* isolated W adatom on Cu(100) under 3% biaxial tensile strain: r²SCAN+rVV10 (remark: this method missed its lab check on metal adatoms; functionals disagree on its spin; one such structure, met by chance) ΔE_ads relative to the free atom, after incorporation into or rearrangement of the surface -4.927 eV